Calculated properties

formula  symmetry  system  functional  thermopower magnitude at an electron density of 10¹⁸ cm⁻³ from the same model [μV/K]  acoustic phonon contribution to electron resistivity (to the nearest 5%) [%]
In<sub>2</sub>Al<sub>3</sub>Sb<sub>5</sub>  C2  carriers: electrons  PBEsol, with HSE06's band energies  360  15